We ran HISS on the (010) surface of WCs₂O₂F₄ in C2/m (d_slab = 12.3 Å) and found that its calculated E_gap is 5.03 eV. We ran r2SCAN on the (101̄0) surface of Al₂Ir in P6̄2m (d_slab = 12.3 Å) and found that its calculated E_gap is 0.00 eV. We ran HSEsol on the (001) surface of Pd3PtGe2 in C2/c (7.6 Å film) and found that its calculated E_gap is 0.00 eV. When MoW₂Nb in F4̄3m is calculated with HSE12, the calculated E_gap is 0.00 eV. We ran r2SCAN on a (001)-oriented film of sodium monophosphide (NaP) (roughly 10 Å in thickness, outermost Na sites occupied by K) and found that its calculated E_gap is 0.94 eV. When thorium(IV) chloride (ThCl₄) in I4₁/a is calculated with PBEsol, the calculated E_gap is 3.70 eV. When SrLi₂O₂ in P3̄m1 is calculated with HSE06, the calculated E_gap is 5.80 eV. We ran HSE06 on ZnNi₂Mo in P4/mmm and found that its calculated E_gap is 0.00 eV. We ran PBEsol on the (11-20) surface of Zr2B in R3m (9.5 Å film) and found that its calculated E_gap is 0.00 eV. When Bi₂AgSe₃Cl in P2₁/m is calculated with MS1, the calculated E_gap is 0.50 eV. We ran HSE06 on a (110)-oriented film of SnRuSc₂ (about 9 Å thick, orientation given in the ordered crystal's axes, with nickel in place of the outermost ruthenium) and found that its calculated E_gap is 0.00 eV. We ran r2SCAN on the (110) surface of ZnPt₄Fe in P4/mmm (d_slab = 5.8 Å) and found that its calculated E_gap is 0.00 eV. We ran HSE06 on a (001) film of SrIrIn2 (about 8 Å thick, with Al for the outermost In) and found that its calculated E_gap is 0.00 eV. We ran HSE06 on the (100) surface of IrLaGe₂Si in I4mm (d_slab = 4.4 Å) and found that its calculated E_gap is 0.00 eV. When GaCdAsSe in R3m is calculated with r²SCAN+D4, the calculated E_gap is 0.58 eV. When AlAg in Pm3̄m is calculated with LDA, the calculated E_gap is 0.00 eV. When the (010) surface of MgZnTe2 in Pna21 (13.3 Å film) is calculated with HSE06, the calculated E_gap is 3.08 eV. We ran HSEsol+SOC on a (112̄0)-oriented film of PtY₂Te (about 10 Å thick, orientation given in the ordered crystal's axes, with tin in place of the outermost platinum) and found that its calculated E_gap is 0.00 eV. We ran mBEEF on IrLu₆O₁₂ in R3̄ and found that its calculated E_gap is 0.70 eV. We ran WC on AgInSeSO8 in Cm and found that its calculated E_gap is 1.43 eV. When Zn₂SrK₂SeS₃ in Cm is calculated with HSE06, the calculated E_gap is 3.12 eV. We ran HSE12s on the (001) surface of sodium copper trifluoride (NaCuF₃) in Pnma (d_slab = 5.4 Å) and found that its calculated E_gap is 6.12 eV. When the (100) surface of ordered In₀.₂₅Ga₀.₂₅Al₀.₅P in I4̄2m (d_slab = 5.6 Å) is calculated with HSE06, the calculated E_gap is 1.78 eV. When Ni₂GeS₄ in Fd3̄m is calculated with r²SCAN+rVV10, the calculated E_gap is 0.00 eV.